Formula	System	Method	Remark	First moment of the second-lowest Hf d-derived conduction-band level, measured from the VBM [eV]	Bottom of the second-lowest Hf d level in the conduction band above the valence band edge [eV]	Maximum energy of the second-lowest Hf d level within the conduction band above the VBM [eV]	Filling of the second-lowest hafnium d level in the conduction band [%]	Percentage of the second-lowest Hf d level in the conduction band residing on the Hf atom [%]
Hf-doped GaN (P63mc, 6.25% of Ga sites substituted, 2.7×10²¹ cm⁻³)	neutral dopants on a regular lattice, r2SCAN cell of the dopant-free crystal, SOC off	LAK on r2SCAN geometries	not checked against measurements	5.21	4.57	5.95	0.0	47